Relaxed structures from a DFT study of the Al vacancy at the Al core of the 90° Shockley partial in AlAs (F-43m)

They can include metastable forms and reference structures, such as a clean host or a free molecule. Learned potentials proposed many of the starting structures, and made any amorphous part.

The defect in the dipole's cell (Al287As288, net moment 1 μB), relaxed in r2SCAN:
575
Lattice="19.6482 -19.728 0.0167 22.0094 19.728 -0.0284 0 0 16.0645" pbc="T T T"
As 15.695 -13.569 0.012
Al 18.019 -12.741 0.009
As 10.995 -10.29 0.023
As 17.984 -10.275 0.009
Al 20.306 -9.454 0.005
As 20.336 -6.99 0.007
As 27.213 -7.006 0.001
Al 22.656 -6.163 0.002
Al 29.522 -6.228 0.02
Al 8.668 -6.098 0.012
As 29.561 -3.783 0.004
As 36.276 -3.753 0.014
As 22.775 -3.698 -0.003
As 8.642 -3.612 0.008
Al 10.983 -2.726 0.042
Al 13.577 0.538 0.034
As 35.493 2.821 0.011
As 14.188 2.928 -0.003
As 21.139 2.869 -0.011
Al 16.531 3.686 0.013
Al 37.815 3.692 -0.012
As 16.689 6.144 0.014
As 30.652 6.098 0.031
As 9.878 6.232 -0.006
As 23.618 6.17 -0.004
Al 32.997 6.944 0.008
Al 12.167 7.021 0.001
Al 18.998 6.975 0.004
Al 25.958 6.986 -0.001
As 19.054 9.437 0.007
As 12.166 9.453 0.005
As 26.011 9.457 -0.003
Al 14.467 10.247 0.032
Al 21.36 10.278 -0.003
Al 28.344 10.286 0.008
As 21.344 12.743 -0.008
As 28.348 12.768 -0.007
Al 16.724 13.528 0.005
Al 23.656 13.573 -0.014
Al 18.895 16.846 -0.018
Al 30.642 3.611 0.081
As 14.438 12.69 0.07
Al 31.857 -3 0.175
As 10.9 -0.243 0.18
As 32.253 -0.631 0.538
As 34.789 -0.514 1.928
As 14.954 -0.375 1.929
As 7.19 -0.316 1.946
Al 24.319 0.423 1.924
As 22.098 19.315 1.927
As 17.018 -16.851 2.009
Al 19.329 -16.023 2
As 19.199 -13.563 2.009
As 26.085 -13.51 1.988
Al 14.488 -12.779 2.021
Al 21.508 -12.741 2.001
As 14.48 -10.291 2.014
As 21.46 -10.281 2.009
As 28.344 -10.241 2.005
Al 16.814 -9.452 2.017
Al 23.767 -9.455 2.004
Al 30.662 -9.49 2.019
Al 9.831 -9.432 2.032
As 30.655 -7.063 2.015
As 16.847 -6.976 2.018
As 23.784 -6.996 2.008
As 9.853 -6.937 2.021
Al 19.186 -6.16 2.013
Al 26.09 -6.178 2.006
Al 12.207 -6.129 1.991
As 5.099 -3.655 2.018
As 12.285 -3.66 1.953
As 19.3 -3.694 2.011
As 26.174 -3.718 2
Al 21.643 -2.865 1.998
Al 28.484 -2.93 2.002
Al 35.163 -2.916 2.036
Al 7.434 -2.786 2.019
Al 14.663 -2.834 2.001
As 28.782 -0.472 1.951
As 21.947 -0.41 1.971
Al 4.758 0.445 1.957
Al 17.329 0.419 1.968
Al 39.398 0.423 1.955
As 4.277 2.875 1.979
As 17.686 2.863 2.002
As 24.66 2.872 1.983
Al 34.225 3.547 2.029
Al 20.01 3.699 1.997
Al 27.043 3.666 1.99
Al 6.529 3.777 1.95
As 27.13 6.139 2.001
As 34.16 6.055 2.007
As 13.271 6.203 2.027
As 20.15 6.158 2.007
Al 29.484 6.94 2.041
Al 15.579 6.982 2.025
Al 22.467 6.997 2.003
Al 8.72 7.053 1.971
As 15.61 9.43 2.032
As 29.515 9.431 2.016
As 22.523 9.462 2.004
Al 17.906 10.262 2.013
Al 24.845 10.291 2.002
As 17.88 12.718 2.011
As 24.839 12.761 1.996
Al 20.173 13.559 1.998
Al 27.165 13.6 1.998
As 20.074 16.017 1.983
Al 22.366 16.855 1.971
Al 32.943 -6.249 2.111
As 31.774 2.756 2.13
As 10.886 3 2.054
Al 13.194 3.758 2.051
As 32.905 -3.816 2.21
Al 31.06 0.377 2.373
Al 10.652 0.592 2.475
As 3.546 -0.41 3.93
Al 27.65 0.411 3.901
Al 35.913 0.401 3.894
As 20.477 -16.856 4.011
Al 22.77 -16.021 4.005
As 15.705 -13.567 4.024
As 22.648 -13.566 4.015
Al 18.028 -12.74 4.019
Al 24.939 -12.729 4.011
As 10.997 -10.303 4.033
As 17.989 -10.274 4.022
As 24.893 -10.28 4.017
Al 20.311 -9.454 4.019
Al 27.19 -9.467 4.015
Al 13.327 -9.441 4.027
As 13.351 -6.957 4.026
As 20.336 -6.99 4.02
As 27.186 -7.032 4.016
Al 29.505 -6.317 4.017
Al 22.654 -6.164 4.016
Al 8.696 -6.054 4.03
Al 15.696 -6.13 4.03
As 29.496 -3.904 3.992
As 36.313 -3.75 4.034
As 15.789 -3.652 4.04
As 22.76 -3.701 4.011
As 8.729 -3.531 4.026
Al 3.84 -2.867 4.005
Al 11.201 -2.891 4.019
Al 18.162 -2.856 4.024
Al 25.081 -2.877 4.004
As 18.432 -0.4 4.019
As 25.335 -0.419 3.981
As 38.286 -0.412 3.969
Al 1.204 0.423 3.961
Al 20.81 0.422 3.993
Al 8.136 0.678 4.041
As 28.193 2.832 4.024
As 35.506 2.846 4.02
As 14.325 2.884 4.026
As 21.156 2.871 4.001
As 7.564 3.054 4.008
Al 16.621 3.707 4.031
Al 23.499 3.703 3.993
Al 37.834 3.697 3.99
Al 9.821 3.932 4.021
As 16.715 6.161 4.029
As 23.628 6.169 4.004
As 9.844 6.343 4.009
Al 32.997 6.931 4.016
Al 12.163 7.048 4.025
Al 19.019 6.985 4.019
Al 25.965 6.989 4.005
As 19.058 9.441 4.017
As 12.163 9.48 4.022
As 26.02 9.464 4.006
Al 14.475 10.24 4.043
Al 21.362 10.277 4.012
Al 28.355 10.299 4.016
As 21.336 12.738 4.006
As 28.371 12.79 4.004
Al 16.74 13.529 4.027
Al 23.645 13.564 3.999
As 23.543 16.024 3.984
Al 18.922 16.858 3.993
As 11.97 -0.556 4.097
Al 14.168 0.434 4.09
Al 30.627 3.595 4.125
As 30.647 6.085 4.07
As 14.462 12.674 4.073
Al 31.718 -3.027 4.22
As 31.198 -0.611 4.742
Al 10.461 0.629 5.513
As 28.879 -0.61 5.757
As 34.888 -0.462 5.925
As 6.884 -0.389 5.915
As 17.006 -16.851 6.035
Al 19.322 -16.025 6.031
As 19.192 -13.564 6.032
As 26.068 -13.507 6.041
Al 14.53 -12.741 6.037
Al 21.502 -12.743 6.031
As 14.502 -10.269 6.036
As 21.456 -10.282 6.031
As 28.337 -10.222 6.036
Al 23.762 -9.457 6.031
Al 30.656 -9.472 6.046
Al 9.832 -9.442 6.039
Al 16.832 -9.442 6.032
As 9.848 -6.95 6.036
As 16.861 -6.972 6.033
As 23.777 -7 6.028
As 30.654 -7.037 6.046
Al 19.196 -6.156 6.03
Al 26.086 -6.199 6.028
As 5.042 -3.698 6.012
As 19.31 -3.692 6.03
As 26.155 -3.747 6.018
Al 28.472 -3.026 5.989
Al 21.647 -2.862 6.022
Al 35.162 -2.926 6.028
Al 7.357 -2.825 6
As 21.922 -0.405 6.019
Al 4.575 0.425 5.976
Al 24.266 0.44 5.998
Al 39.421 0.427 5.969
As 4.225 2.874 6.011
As 17.731 2.865 6.037
As 24.635 2.885 6.014
As 10.947 2.99 5.96
Al 20.042 3.7 6.022
Al 27.005 3.694 6.006
Al 34.311 3.679 6.044
Al 6.474 3.777 6.036
Al 13.252 3.753 6.027
As 34.211 6.145 6.025
As 13.285 6.199 6.017
As 20.162 6.162 6.025
As 27.116 6.158 6.021
Al 15.591 6.991 6.038
Al 22.477 6.991 6.016
Al 8.699 7.074 6.023
As 15.613 9.437 6.049
As 29.508 9.439 6.029
As 22.52 9.454 6.019
Al 17.915 10.254 6.028
Al 24.84 10.274 6.015
As 17.893 12.703 6.024
As 24.818 12.739 6.007
Al 20.18 13.558 6.016
Al 27.138 13.566 6.004
As 20.08 16.018 6.003
Al 22.37 16.856 5.996
As 22.126 19.321 5.972
Al 32.96 -6.27 6.095
Al 12.2 -6.129 6.059
As 12.271 -3.652 6.091
Al 14.665 -2.808 6.08
Al 17.367 0.417 6.098
Al 29.469 6.958 6.052
As 32.932 -3.832 6.161
As 15.012 -0.359 6.226
As 31.964 2.824 6.15
Al 32.643 0.441 6.425
As 10.133 -0.453 7.67
As 25.5 -0.407 7.938
Al 27.901 0.419 7.879
Al 36.007 0.388 7.907
As 20.479 -16.859 8.046
As 22.656 -13.563 8.044
Al 18.026 -12.741 8.045
As 17.988 -10.274 8.044
As 24.911 -10.255 8.045
Al 20.31 -9.451 8.041
Al 27.212 -9.431 8.05
As 20.338 -6.985 8.041
As 27.233 -6.98 8.041
Al 8.617 -6.165 8.04
Al 22.658 -6.156 8.037
Al 29.548 -6.198 8.049
As 36.306 -3.781 8.026
As 8.531 -3.706 8.022
As 22.775 -3.69 8.03
As 29.614 -3.734 8.035
Al 3.846 -2.874 8.031
Al 25.1 -2.858 8.017
Al 10.842 -2.822 7.96
As 38.333 -0.427 7.989
Al 1.213 0.419 8.037
Al 7.892 0.402 7.987
Al 20.821 0.424 8.046
As 35.506 2.825 8.047
As 7.631 2.872 7.986
As 21.154 2.873 8.043
As 28.224 2.857 7.99
As 14.381 3.006 8.04
Al 23.492 3.709 8.029
Al 37.835 3.697 8.027
Al 9.863 3.81 7.984
Al 16.662 3.762 8.041
As 9.85 6.246 7.998
As 16.743 6.204 8.044
As 23.617 6.168 8.032
Al 32.995 6.945 8.033
Al 12.157 7.017 8.02
Al 19.041 7.009 8.035
Al 25.953 6.976 8.033
As 25.996 9.441 8.029
As 12.16 9.451 8.022
As 19.068 9.461 8.04
Al 21.371 10.285 8.029
Al 28.326 10.255 8.037
As 21.34 12.744 8.027
As 28.305 12.722 8.019
Al 16.74 13.501 8.029
Al 23.649 13.564 8.019
As 23.547 16.025 8.008
Al 18.921 16.835 8.015
Al 22.772 -16.024 8.051
As 15.7 -13.567 8.051
Al 24.944 -12.709 8.055
As 10.995 -10.294 8.053
Al 13.329 -9.451 8.052
As 13.368 -6.975 8.054
Al 15.71 -6.149 8.052
As 15.823 -3.684 8.065
Al 18.181 -2.869 8.052
As 3.57 -0.413 8.052
As 18.486 -0.42 8.096
Al 30.638 3.616 8.104
As 30.649 6.1 8.058
Al 14.466 10.241 8.058
As 14.445 12.684 8.094
Al 31.941 -3.011 8.231
Al 13.885 0.615 8.276
As 32.506 -0.604 8.732
Al 11.53 0.63 9.337
As 34.794 -0.609 9.798
As 28.813 -0.467 9.937
As 26.1 -13.56 10.041
As 21.462 -10.279 10.047
As 28.347 -10.272 10.044
Al 30.658 -9.505 10.046
As 30.65 -7.075 10.043
As 23.79 -6.989 10.043
As 9.848 -6.943 10.043
Al 26.097 -6.172 10.044
Al 12.182 -6.053 10.017
As 5.043 -3.699 10.043
As 26.186 -3.711 10.027
As 12.216 -3.547 9.957
Al 21.651 -2.863 10.039
Al 28.499 -2.928 10.031
Al 14.644 -2.805 10.045
As 21.971 -0.409 10.033
Al 24.332 0.428 9.969
Al 39.393 0.427 10.018
As 4.291 2.864 10.031
As 24.662 2.876 10.027
As 10.968 2.983 9.953
Al 6.572 3.712 10.017
Al 27.042 3.669 10.027
Al 13.219 3.846 10.002
As 27.128 6.139 10.037
As 34.156 6.066 10.036
As 20.152 6.16 10.048
As 13.293 6.272 10.04
Al 8.734 7.014 10.027
Al 15.602 7.012 10.049
Al 22.467 6.992 10.042
As 29.513 9.429 10.046
As 22.516 9.455 10.041
Al 24.836 10.275 10.038
As 24.817 12.74 10.031
Al 20.179 13.558 10.038
Al 27.139 13.564 10.029
As 20.076 16.017 10.029
Al 22.37 16.853 10.021
As 22.095 19.313 10.019
As 17.02 -16.85 10.056
Al 19.332 -16.022 10.057
As 19.197 -13.563 10.052
Al 14.488 -12.779 10.06
Al 21.506 -12.74 10.052
As 14.482 -10.294 10.062
Al 16.817 -9.459 10.055
Al 9.833 -9.433 10.061
Al 23.768 -9.448 10.051
As 16.855 -6.987 10.062
Al 32.946 -6.299 10.146
Al 19.191 -6.165 10.053
As 19.312 -3.701 10.061
Al 35.169 -3.04 10.052
Al 7.363 -2.851 10.05
As 7.086 -0.393 10.133
Al 4.712 0.422 10.075
Al 17.358 0.415 10.117
As 17.698 2.865 10.065
Al 34.213 3.567 10.051
Al 20.015 3.699 10.053
Al 29.481 6.943 10.071
As 15.62 9.453 10.062
Al 17.917 10.272 10.05
As 17.885 12.725 10.053
As 15.018 -0.379 10.207
As 31.763 2.778 10.162
As 32.905 -3.866 10.27
Al 31.063 0.403 10.436
As 11.063 -0.225 11.668
Al 27.687 0.405 11.92
As 27.187 -7.049 12.049
As 13.331 -6.911 12.045
Al 22.656 -6.164 12.049
As 29.488 -3.916 12.022
As 22.771 -3.703 12.043
As 8.673 -3.601 12.029
Al 25.089 -2.874 12.033
Al 11.034 -2.689 11.958
As 25.37 -0.418 12.008
As 38.163 -0.421 11.96
Al 1.227 0.422 12.05
Al 35.764 0.405 11.96
Al 8.503 0.529 11.99
As 7.742 2.894 11.999
As 14.203 2.926 12.042
As 35.474 2.851 12.042
Al 16.532 3.69 12.049
Al 23.495 3.701 12.04
Al 37.821 3.687 12.026
As 9.888 6.224 12.02
As 23.623 6.165 12.046
Al 25.961 6.982 12.044
As 26.013 9.454 12.043
Al 21.357 10.273 12.049
Al 28.346 10.286 12.049
As 21.335 12.735 12.047
As 28.353 12.769 12.033
Al 23.645 13.561 12.04
As 23.55 16.023 12.03
Al 18.903 16.853 12.028
As 20.503 -16.856 12.06
Al 22.805 -16.031 12.056
As 15.693 -13.577 12.061
As 22.662 -13.574 12.055
Al 24.96 -12.751 12.052
Al 18.019 -12.748 12.057
As 10.994 -10.293 12.068
As 17.986 -10.284 12.058
As 24.9 -10.298 12.052
Al 20.307 -9.46 12.054
Al 27.199 -9.488 12.053
Al 13.314 -9.409 12.056
As 20.341 -6.998 12.055
Al 29.504 -6.332 12.052
Al 8.676 -6.089 12.05
Al 15.691 -6.131 12.063
As 36.296 -3.753 12.094
As 15.774 -3.664 12.07
Al 3.853 -2.877 12.057
Al 18.151 -2.863 12.062
As 3.585 -0.418 12.07
As 18.471 -0.413 12.118
Al 20.836 0.419 12.062
Al 13.602 0.518 12.072
As 28.198 2.832 12.055
As 21.149 2.87 12.057
Al 10 3.776 12.09
As 30.644 6.103 12.103
As 16.693 6.15 12.059
Al 32.995 6.941 12.052
Al 12.163 7.05 12.055
Al 19 6.977 12.051
As 19.051 9.437 12.056
As 12.159 9.48 12.052
Al 14.475 10.226 12.081
As 14.46 12.658 12.118
Al 16.734 13.52 12.07
Al 30.62 3.62 12.163
Al 31.706 -3.042 12.265
As 31.171 -0.623 12.734
As 28.877 -0.626 13.79
As 26.121 -13.564 14.05
As 26.144 -3.757 14.046
As 12.175 -3.527 14.043
Al 28.459 -3.044 14.023
Al 7.436 -2.821 14.04
As 34.805 -0.457 14.001
As 7.269 -0.353 13.979
Al 4.82 0.435 14.018
Al 24.302 0.434 14.033
Al 39.337 0.417 13.988
As 10.949 2.713 14.036
As 4.331 2.867 14.03
As 24.646 2.882 14.049
Al 6.615 3.705 14.016
Al 27.014 3.69 14.045
Al 13.074 3.783 14.042
Al 8.757 7.012 14.035
As 24.836 12.751 14.044
Al 27.163 13.585 14.042
As 20.07 16.025 14.039
Al 22.365 16.858 14.032
As 22.063 19.315 13.995
As 16.997 -16.855 14.062
Al 19.318 -16.031 14.058
As 19.187 -13.57 14.064
Al 14.52 -12.737 14.068
Al 21.499 -12.749 14.058
As 14.495 -10.262 14.056
As 21.453 -10.289 14.062
As 28.352 -10.272 14.061
Al 23.759 -9.463 14.054
Al 30.658 -9.488 14.083
Al 9.834 -9.429 14.078
Al 16.828 -9.445 14.063
As 30.644 -7.055 14.083
As 16.861 -6.98 14.06
As 23.773 -7.008 14.057
As 9.847 -6.935 14.065
Al 32.947 -6.281 14.133
Al 19.195 -6.165 14.06
Al 26.081 -6.208 14.055
Al 12.168 -6.036 14.055
As 5.098 -3.671 14.056
As 19.314 -3.705 14.056
Al 21.653 -2.87 14.053
Al 35.119 -2.915 14.084
Al 14.581 -2.815 14.066
As 21.966 -0.417 14.059
As 14.741 -0.349 14.097
Al 17.21 0.427 14.071
As 17.64 2.861 14.064
Al 19.983 3.689 14.056
Al 34.287 3.677 14.086
As 34.205 6.145 14.058
As 13.279 6.221 14.056
As 20.137 6.151 14.059
As 27.122 6.156 14.057
Al 15.578 6.987 14.07
Al 22.46 6.986 14.052
Al 29.472 6.966 14.093
As 15.613 9.433 14.09
As 29.511 9.448 14.065
As 22.519 9.452 14.054
Al 17.909 10.258 14.065
Al 24.843 10.28 14.051
As 17.886 12.71 14.071
Al 20.173 13.563 14.052
As 32.902 -3.85 14.202
As 31.942 2.838 14.171
Al 32.527 0.44 14.45
Al 27.923 0.405 15.932
Al 22.803 -16.03 16.044
Al 24.955 -12.723 16.038
As 13.354 -6.953 16.038
As 15.797 -3.674 16.048
As 3.629 -0.399 16.01
As 18.438 -0.42 16.031
As 25.517 -0.416 15.978
As 38.279 -0.424 16.015
Al 1.233 0.422 16.017
Al 20.796 0.42 16.036
Al 35.928 0.361 16.037
Al 8.389 0.53 15.979
As 28.232 2.848 16.027
As 7.707 2.911 16.049
Al 9.963 3.791 15.951
As 23.572 16.038 16.036
As 20.502 -16.856 16.055
As 22.665 -13.57 16.057
As 24.908 -10.27 16.057
Al 27.209 -9.452 16.059
Al 13.325 -9.436 16.064
Al 15.701 -6.141 16.063
Al 3.883 -2.859 16.061
Al 18.162 -2.874 16.057
Al 25.099 -2.863 16.05
Al 23.486 3.708 16.052
